DFT results

formula; space group; case; theory; result
ScAu2O4; I41/a, No. 88; -; SevenNet-l3i5 (machine-learned potential); formation energy from the elements -1.25 eV/atom
FeAg3F7; Cmmm, No. 65; -; SCAN+rVV10; net magnetic moment μ 0.36 μB per atom
BaAg2GeSSe3; Cm, No. 8; -2.25% uniaxial strain along [100]; r²SCAN; "strain energy 1.299 meV/atom; stress along the uniaxial loading direction (positive for tension) -0.684 GPa"
Bi2Sb2S3; R-3m, No. 166; -; PET-OMAD-S+D3(BJ) (machine-learned potential); formation energy from the elements -0.35 eV/atom